First-principles data

With r2SCAN, we obtain for VRuAs (P-62m) an average partial charge on vanadium by Bader partitioning of 1.16 e, an average partial charge on ruthenium by Bader partitioning of -0.43 e and an average partial charge on arsenic by Bader partitioning of -0.73 e.

With r2SCAN+U+rVV10, we obtain for KMnTiCl6 (C2/c) an average partial charge on potassium by Bader partitioning of 0.88 e, an average partial charge on manganese by Bader partitioning of 1.46 e, an average partial charge on titanium by Bader partitioning of 1.94 e and an average partial charge on chlorine by Bader partitioning of -0.71 e.

Calculations on Hf2Pt2InBi (I-42d) with r2SCAN yield an average partial charge on hafnium by Bader partitioning of 1.78 e, an average partial charge on platinum by Bader partitioning of -1.90 e, an average partial charge on indium by Bader partitioning of 0.29 e and an average partial charge on bismuth by Bader partitioning of -0.05 e.

With r2SCAN, we obtain for Ca4PdPt (C2/c) an average partial charge on calcium by Bader partitioning of 1.22 e, an average partial charge on palladium by Bader partitioning of -2.05 e and an average partial charge on platinum by Bader partitioning of -2.83 e.

Calculations on Ba2Pd4In3Bi (P-4m2) with r2SCAN yield an average partial charge on barium by Bader partitioning of 1.30 e, an average partial charge on palladium by Bader partitioning of -0.82 e, an average partial charge on indium by Bader partitioning of 0.27 e and an average partial charge on bismuth by Bader partitioning of -0.09 e.

With r2SCAN, we obtain for La2Y6Mg (Pnnm) an average partial charge on lanthanum by Bader partitioning of -0.47 e, an average partial charge on yttrium by Bader partitioning of 0.33 e and an average partial charge on magnesium by Bader partitioning of -1.06 e.

With r2SCAN, we obtain for SrNiIrB2 (I-4m2) an average partial charge on strontium by Bader partitioning of 1.40 e, an average partial charge on nickel by Bader partitioning of 0.03 e, an average partial charge on iridium by Bader partitioning of -0.88 e and an average partial charge on boron by Bader partitioning of -0.28 e.

With r2SCAN+U+rVV10, we obtain for Mn3Ga2Cl8 (C2/m) an average partial charge on manganese by Bader partitioning of 1.46 e, an average partial charge on gallium by Bader partitioning of 0.77 e and an average partial charge on chlorine by Bader partitioning of -0.74 e.

Calculations on RaZnS2 (Cmcm) with r2SCAN+rVV10 yield an average partial charge on radium by Bader partitioning of 1.53 e, an average partial charge on zinc by Bader partitioning of 0.93 e and an average partial charge on sulfur by Bader partitioning of -1.23 e.

With r2SCAN, we obtain for La3Sn5 (Cmcm) an average partial charge on lanthanum by Bader partitioning of 1.35 e and an average partial charge on tin by Bader partitioning of -0.81 e.

Calculations on Sc2InN (R-3m) with r2SCAN yield an average partial charge on scandium by Bader partitioning of 1.59 e, an average partial charge on indium by Bader partitioning of -1.16 e and an average partial charge on nitrogen by Bader partitioning of -2.02 e.

Calculations on MnFeCoSi (F-43m) with r2SCAN yield an average partial charge on manganese by Bader partitioning of 0.58 e, an average partial charge on iron by Bader partitioning of -0.28 e, an average partial charge on cobalt by Bader partitioning of -0.37 e and an average partial charge on silicon by Bader partitioning of 0.07 e.

Calculations on C10H16CdN6NiO2 (C2/c) with r2SCAN+rVV10 yield an average partial charge on cadmium by Bader partitioning of 1.35 e, an average partial charge on nickel by Bader partitioning of 0.77 e, an average partial charge on carbon by Bader partitioning of 0.62 e, an average partial charge on oxygen by Bader partitioning of -1.14 e, an average partial charge on nitrogen by Bader partitioning of -1.33 e and an average partial charge on hydrogen by Bader partitioning of 0.12 e.

Calculations on MnIrPtGa (I-4m2) with r2SCAN yield an average partial charge on manganese by Bader partitioning of 0.99 e, an average partial charge on iridium by Bader partitioning of -0.87 e, an average partial charge on platinum by Bader partitioning of -0.88 e and an average partial charge on gallium by Bader partitioning of 0.76 e.

With r2SCAN, we obtain for Sc3TiNb3N8 (R-3m) an average partial charge on scandium by Bader partitioning of 1.84 e, an average partial charge on titanium by Bader partitioning of 2.00 e, an average partial charge on niobium by Bader partitioning of 2.12 e and an average partial charge on nitrogen by Bader partitioning of -1.73 e.

With r2SCAN, we obtain for Ti3Al (I4/mmm) an average partial charge on titanium by Bader partitioning of 0.42 e and an average partial charge on aluminum by Bader partitioning of -1.25 e.